At the RPBE//rev-vdW-DF2 level, CHC(a) → CH(a) + C(a) on the molybdenum (321) surface shows an activation barrier from the adsorbed reactant of 1.37 eV.